Simulation summary

[r2SCAN with HSE06 band edges] luzonite-type Ga₃AlAs₄, point defect Na_Al, ordered alloy, elemental reference states for all atomic chemical potentials (remark: not checked against measurements): energy of defect formation with the Fermi level at the gap centre = 2.38 eV, defect charge state q (EF at midgap) = -2 e
[r2SCAN+rVV10 with HSE06 band edges] MgZnSe₂ (No. 115), point defect Nb_Zn, ordered alloy, elemental reference states for all atomic chemical potentials (remark: not checked against measurements): energy of defect formation with the Fermi level at the gap centre = 1.50 eV, defect charge state q (EF at midgap) = 1 e
[rev-vdW-DF2 with HSE06 band edges] MgZn7Se8 (F-43m), interstitial Cu, an ordered alloy, with the pure elements as reservoirs (remark: a lower state may be missing; not checked against measurements): energy of defect formation with the Fermi level at the gap centre = 1.26 eV, defect charge state q (EF at midgap) = 1 e
[r2SCAN with HSE06 band edges] InAlP2 (P-4m2), I on P's site, with the pure elements as reservoirs (remark: not checked against measurements): energy of defect formation with the Fermi level at the gap centre = 1.85 eV, defect charge state q (EF at midgap) = 2 e
[r2SCAN with HSE06 band edges] Al₈SbAs₇ (No. 216), point defect Ba_Al, ordered alloy, 16e, As×4 at 2.48 Å on average, atoms exchanged with elemental reservoirs (remark: not converged with the cell's size; not checked against measurements): energy of defect formation with the Fermi level at the gap centre = 1.42 eV, defect charge state q (EF at midgap) = -1 e
[rev-vdW-DF2 with HSE06 band edges] tetragonal barium titanium oxide, point defect Ce_Ba, Δμi = 0 for all elements, relative to the elemental phases (remark: the perfect host is probably unstable at 0 K; not checked against measurements): energy of defect formation with the Fermi level at the gap centre = -2.17 eV, defect charge state q (EF at midgap) = 2 e
[HSE06] Ga3AlP4 (P-43m), interstitial Zn, an ordered alloy, with the pure elements as reservoirs (remark: a lower state may be missing; not checked against measurements): energy of defect formation with the Fermi level at the gap centre = 2.57 eV, defect charge state q (EF at midgap) = 2 e, formation energy (charge +2, Fermi level at VBM) = 0.29 eV
[r2SCAN with HSE06 band edges] InAl₃P₄ (No. 215), point defect I_P, ordered alloy, elemental reference states for all atomic chemical potentials (remark: not converged with the cell's size; not checked against measurements): energy of defect formation with the Fermi level at the gap centre = 1.92 eV, defect charge state q (EF at midgap) = 2 e
[rev-vdW-DF2 with HSE06 band edges] MgZnO₂ (No. 26), point defect Ta_Mg, ordered alloy, elemental reference states for all atomic chemical potentials (remark: an unsure finite-size correction; not checked against measurements): energy of defect formation with the Fermi level at the gap centre = -0.38 eV, defect charge state q (EF at midgap) = 3 e
[HSE06] cubic scandium(III) oxide, point defect Ni_Sc, substitutional 8a site bonded to 6 O, mean bond length at the site 2.12 Å, atoms exchanged with the pure elemental phases (remark: a hybrid suits this metal reservoir poorly; not checked against measurements): energy of defect formation with the Fermi level at the gap centre = 6.27 eV, defect charge state q (EF at midgap) = -1 e, formation energy (charge +3, Fermi level at VBM) = 6.01 eV, formation energy (charge +1, Fermi level at VBM) = 6.39 eV, formation energy (charge 0, Fermi level at VBM) = 7.62 eV, formation energy (charge -1, Fermi level at VBM) = 9.13 eV
[rev-vdW-DF2 with HSE06 band edges] InAl3As4 (P-43m), interstitial Ti, an ordered alloy, with the pure elements as reservoirs (remark: a lower state may be missing; not checked against measurements): energy of defect formation with the Fermi level at the gap centre = 1.75 eV, defect charge state q (EF at midgap) = 1 e
[HSE06] hafnium zirconate (HfZrO₄) (No. 65), point defect Ag_Zr, Δμi = 0 for all elements, relative to the elemental phases (remark: a hybrid suits this metal reservoir poorly; not checked against measurements): energy of defect formation with the Fermi level at the gap centre = 10.89 eV, defect charge state q (EF at midgap) = -3 e, formation energy (charge +1, Fermi level at VBM) = 12.81 eV, formation energy (charge 0, Fermi level at VBM) = 13.59 eV, formation energy (charge -1, Fermi level at VBM) = 14.58 eV, formation energy (charge -2, Fermi level at VBM) = 16.34 eV
[rev-vdW-DF2 with HSE06 band edges] orthorhombic perovskite lead zirconium oxide (No. 55), point defect Liᵢ, Δμi = 0 for all elements, relative to the elemental phases (remark: a lower state may be missing; not checked against measurements): energy of defect formation with the Fermi level at the gap centre = -1.26 eV, defect charge state q (EF at midgap) = 1 e
[rev-vdW-DF2 with HSE06 band edges] orthorhombic antimony(III) selenide (No. 62), point defect Al_Sb, at the 4c position, 5 × Se at ⟨d⟩ = 2.84 Å, Δμ = 0 for every species exchanged, relative to its elemental phase (remark: not checked against measurements): energy of defect formation with the Fermi level at the gap centre = -1.02 eV, defect charge state q (EF at midgap) = 0.00 e
[r2SCAN with HSE06 band edges] GaAl3P4 (P-43m), Gd on Ga's site, an ordered alloy, with the pure elements as reservoirs (remark: not converged with the cell's size; the guest's 4f shell is frozen; not checked against measurements): energy of defect formation with the Fermi level at the gap centre = -0.33 eV, defect charge state q (EF at midgap) = 0.00 e
[r2SCAN with HSE06 band edges] ferroelectric lithium metaniobate, point defect Arᵢ, Δμi = 0 for all elements, relative to the elemental phases (remark: a lower state may be missing; the guest may have taken a host atom's site; not checked against measurements): energy of defect formation with the Fermi level at the gap centre = 4.67 eV, defect charge state q (EF at midgap) = 0.00 e